formula & case & method & remark & E$_{a}$ relative to separately adsorbed reactants [eV] \\
\hline
the reaction Ru(dmpd)2* + H* → Ru(dmpd)* + Hdmpd* on Ru(10-11) & Hdmpd: 2,4-dimethyl-1,3-pentadiene, dmpd: 2,4-dimethylpentadienyl & r2SCAN+rVV10//rev-vdW-DF2 & the same calculation in rev-vdW-DF2 missed its lab check; the path may rise further; only an estimate, as no saddle converged & 1.50 \\
cyclo[C(CHCH)CHCHCHCHCH]_ad + O_ad → cyclo[C(CHCH)CCHCHCHCH]_ad + OH_ad on the (321) surface of Mo & - & r2SCAN+rVV10//rev-vdW-DF2 & the same calculation in rev-vdW-DF2 missed its lab check; the barrier may be too low, as DFT didn't follow the whole path; a lower minimum lies just before the saddle & 1.45 \\